compound  space group  system  method  remark  result
HBr over W(110) half covered by a (2×1) O adlayer in threefold hollows  -  coverage 0.88 per nm², reacted: split into Br (on W) and H (on W), 1 Br-H bond opened  RPBE  not checked against measurements; other products may be lower  reactive adsorption energy from the gas (negative if exothermic) -1.45 eV
gas-phase dissociative ionization e⁻ + GeMe2Br2 → GeMeBr2⁺ + CH3 + 2 e⁻  -  -  PBE0-D3(BJ)//ωB97X-D3(BJ)  not checked against measurements  thermochemical threshold energy at 0 K 10.68 eV
bare amorphous InGaZnO4  -  N atom (bonded to 2 C and Si, and to In of the surface) of intact adsorbed SiH3(NiPr2), coverage 0.86 per nm²  r2SCAN ΔSCF on r2SCAN+rVV10 geometries  not checked against measurements; one small patch, and a learned potential made the glass; partly dissociated, with a bond stretched by over 18%; at best metastable, as a reacted form is lower; a bond of the surface opens  core-level N 1s binding-energy shift (relative to N bonded to 2 C and Si in gaseous SiH3(NiPr2)) 0.98 eV; initial-state part of the N 1s shift (relative to N bonded to 2 C and Si in gaseous SiH3(NiPr2)) 2.57 eV; final-state (screening) part of the N 1s shift (relative to N bonded to 2 C and Si in gaseous SiH3(NiPr2)) -1.59 eV
one In atom on a free-standing 1H-MoS2 monolayer with a top-bottom S vacancy pair at the closest possible separation  -  -  r2SCAN+rVV10  not checked against measurements  barrier to pass through the sheet from where it lands 4.25 eV
β-Ga2O3  C2/m  Ti on Ga's site next to interstitial O, in its lowest form at each charge  r²SCAN  the pair may not be bound; one charge would lose its carrier to a band; not checked against measurements  transition level above valence band (+2/+1) -0.16 eV; pressure coefficient of the transition level's height above the valence band (+2/+1) -5 meV/GPa; pressure coefficient of the transition level's depth below the conduction band (+2/+1) 50 meV/GPa
gas-phase dissociative electron attachment e⁻ + AlMe2(SH) → AlMe(SH) + CH3⁻  -  -  B2GP-PLYP-D3(BJ)//ωB97X-D3(BJ)  not checked against measurements  thermochemical threshold energy at 0 K 3.48 eV
BH3(ads) on Cl-precovered Rh(111) with an Cl areal density of 6.0 × 10^14 cm⁻²  -  periodic surface cell of 1.01 square nanometres  r2SCAN+rVV10//rev-vdW-DF2  the same calculation in rev-vdW-DF2 missed its lab check on clean surfaces; the slab's lower magnetic state isn't used  adsorption energy (negative if bound) -2.28 eV; change in adsorption energy from the clean surface (positive if weaker) 0.77 eV
(2,4-dimethylpentadienyl)(ethylcyclopentadienyl)ruthenium adsorbed on β-Si3N4(0001) with 6.0 F and 6.0 NH per nm²  -  coverage 0.67 per nm², intact  RPBE-D3//r2SCAN+rVV10  not checked against measurements  adsorption energy (negative if bound) -0.61 eV
3C-silicon carbide  F-43m  Ru substitutional on C, uncharged  r²SCAN  -  on-site force constant of Ru (in any direction) 27.4 eV/Å²
Pt_3 cluster on the clean m-HfO2(-111) surface  -  no reaction with the surface  r2SCAN+rVV10  this method missed its lab check  energy of the heaped or upright form less the flat-lying form -0.43 eV
bare Mo(110) versus methylated amorphous SiO2 (a model of SiOCH), with 2.8 Si-CH3 and 1.4 OH per nm²  -  initial uptake of bis(ethylcyclopentadienyl)ruthenium after the inhibitor butanal (100 Pa; a full layer wherever it stays), precursor at 10 Pa  transition-state theory on optB88-vdW//r2SCAN+rVV10 (no better than guessing on published processes)  r2SCAN+rVV10 missed its lab check on sticking probabilities; first steps on ideal surfaces, not a film's selectivity; one patch of a glass that a learned potential made; the limits are for a further step that takes 1 s or no time; the slab may have a lower form; this approach missed its lab check on selectivity; uptake on Mo(110) may be too high; uptake on SiOCH may be too high  lower limit of log10 of the uptake rate on Mo(110) over that on SiOCH (150 °C) -17.2; upper limit of log10 of the uptake rate on Mo(110) over that on SiOCH (150 °C) -13.5
bare α-quartz SiO2(0001), closed by siloxane bridges  -  etch step (*O)4Si + H2O(g) → (*O)3Si(OH) + *OH (H2O breaking the Si-O back bond), lateral cell size: 1.44 nm²  RPBE//r2SCAN+rVV10  not checked against measurements  adsorption energy before reaction (negative if bound) 0.03 eV; reaction energy (from the separated reactants to the product) 2.45 eV; reaction energy (from the separated reactants to the product, at the best site found) 2.29 eV